Computed values

When TiIrAl2 (I-4m2) is calculated with DFT (PBEsol), the atomic volume is 14.5 Å3/atom.